Calculated properties

According to MACE-MPA-0 (machine-learned potential), tetragonal KRbZrCl4Br2 (I-4, No. 82) has an energy of formation of -1.98 eV per atom.
At the PBEsol level, gold incorporated on the copper sublattice (5-fold site) in orthorhombic Sr2AgCu3P4 (C222, No. 21) (1 in every 9 substituted) shows a density of states within about 0.4 eV of the Fermi level of 0.331 states/eV per atom.
According to HSE06, the (100) tetragonal BaRu2BP surface (I4mm, No. 107) (6.0 Å thick film) has a density of states within about 0.2 eV of the Fermi level of 0.343 states/eV per atom.
According to PBEsol, bromine incorporated on the tellurium sublattice in hexagonal Zr6VTe2 (P-62m, No. 189) (dopant: Br, 16.7%) has a density of states within about 0.4 eV of the Fermi level of 0.899 states/eV per atom.
At the mBEEF level, tetragonal ZrIrGa5 (P4/mmm, No. 123) shows a density of states within about 0.4 eV of the Fermi level of 0.356 states/eV per atom.
At the HSE06 level, the (100) orthorhombic InGaSb2 surface (Pmn21, No. 31) (11.1 Å thick film) shows an ionization potential of 4.87 eV.
At the r2SCAN level, phosphorus incorporated on the sulfur sublattice (next to 1 Ag, 1 In and 2 Sb) in orthorhombic AgInSbS4 (Imma, No. 74) (1 in every 16 substituted) shows a density of states within about 0.4 eV of the Fermi level of 0.267 states/eV per atom.
At the r2SCAN level, trigonal CuAuAg7 (P312, No. 149) shows a bulk modulus of 113 GPa.
At the rVV10 level, a two-dimensional crystal of monoclinic Mg2MnCl6 (C2/m, No. 12) (2-layer) shows an ionization potential of 6.49 eV.
According to r2SCAN+D3(BJ), orthorhombic IrWO5 (Amm2, No. 38) (remark: doubtful: it includes the strain energy of another functional's geometry) has an energy of formation of -1.50 eV per atom.
At the r2SCAN level, tetragonal Nb5Ir4Zn (P4/mmm, No. 123) shows a lattice constant a of 2.861 Å and a lattice constant c of 19.39 Å.
According to HSE06, the (010) monoclinic Y6BS5 surface (C2/m, No. 12) (11.6 Å thick film) has a calculated band gap of 0.00 eV.
At the HSE06 level, germanium incorporated on the zinc sublattice in wurtzite ZnSe (P63mc, No. 186) (1 in every 18 substituted) shows a lattice constant a of 4.047 Å, a lattice constant c of 6.661 Å, a mean distance from the doped site to its 4 nearest neighbours of 2.687 Å and a change in volume per atom of 1.851 %.
According to AM05, the (100) monoclinic La2Ag2O5 surface (C2/m, No. 12) (6.1 Å thick film) has a density of states within about 0.2 eV of the Fermi level of 0.331 states/eV per atom.
At the PBEsol level, ruthenium incorporated on the titanium sublattice in triclinic MnTiVSe4 (P1, No. 1) (1 in every 4 substituted) shows a density of states within about 0.4 eV of the Fermi level of 0.547 states/eV per atom, a net spin moment of the cell of 0.028 μB and a largest spin moment on one atom of 3.700 μB.
According to PBEsol, antimony incorporated on the germanium sublattice (site 4 of 12) in monoclinic SnGe6Si (Cm, No. 8) (1 in every 36 substituted) has a substitution energy of 0.75 eV.
According to HISS, orthorhombic CsKAgSb (Ama2, No. 40) (remark: doubtful) has a hole mass (harmonic mean over directions) of 1.622 m_e.
At the r2SCAN level, the (100) tetragonal Pd4Au3Sn surface (I4/mmm, No. 139) (6.3 Å thick film) shows a surface energy of 1.22 J/m².
According to MACE-MPA-0 (machine-learned potential), the (10-10) trigonal HfZr2C3 surface (P-3m1, No. 164) (11.4 Å thick film) has a surface energy of 3.43 J/m².
At the LDA level, phosphorus incorporated on the selenium sublattice in hexagonal YTlSSe (P63mc, No. 186) (1 in every 8 substituted) (remark: doubtful) shows a net spin moment of the cell of 0.230 μB and a largest spin moment on one atom of 0.093 μB.
According to rVV10, a neutral B interstitial in La2Ir3CuP4 (P-4m2) (30-atom cell, from the pure elements) (remark: doubtful: it includes the strain energy of another functional's geometry) has a defect formation energy of 2.25 eV.
According to PBEsol+D3(BJ), neutral interstitial copper in rhombohedral LaHCl2 (R3m, No. 160) (vs. pure elements, 28 atoms/cell) (remark: doubtful: it includes the strain energy of another functional's geometry) has a defect formation energy of 2.99 eV.
According to PET-OMat-S (machine-learned potential), monoclinic BaCa4Te5 (C2/m, No. 12) has a bulk modulus of 35 GPa.
At the HSE06 level, monoclinic LuTaO4 (C2/m, No. 12) shows a calculated band gap of 5.49 eV.